Computed values

cubic Na3AsSe4 (#217) was studied in DFT-PBEsol, where its formation enthalpy equals -0.68 eV per atom.
Within DFT-r2SCAN, rhombohedral ordered MgSe0.5Te0.5 (#160) is found to have a formation enthalpy of -1.24 eV per atom.
Mg6IrPd2 (P-3m1) was studied in DFT-HSE06, where its formation enthalpy equals -0.48 eV per atom.
WRu2Cu (Fm-3m) was studied in r²SCAN-L, where its formation enthalpy equals 0.07 eV per atom.
Within DFT-HSE06, rhombohedral Ga4ZnP4S (#160) is found to have a formation enthalpy of -0.60 eV per atom.
Within RPA@r²SCAN, orthorhombic Ca2SrO3 (#71) is found to have a formation enthalpy of -2.93 eV per atom.
tetragonal Ag8W (#139) was studied in DFT (LDA) (remark: doubtful: it includes the strain energy of another functional's geometry), where its formation enthalpy equals 0.33 eV per atom.
Within DFT-r2SCAN, Nb3HfCN3 (P4mm) is found to have a formation enthalpy of -1.20 eV per atom.
tetragonal Co2IrTi3 (#123) was studied in DFT-r2SCAN (remark: doubtful), where its formation enthalpy equals -0.62 eV per atom.
Within DFT-PBEsol, tetragonal SrLiSb (#129) is found to have a formation enthalpy of -0.97 eV per atom.
Within r²SCAN+SOC, trigonal Ga2In4As3Sb3 (#156) is found to have a formation enthalpy of -0.25 eV per atom.
trigonal BiMgRaH (#156) was studied in PET-MAD-S 1.6 (machine-learned potential), where its formation enthalpy equals -0.71 eV per atom.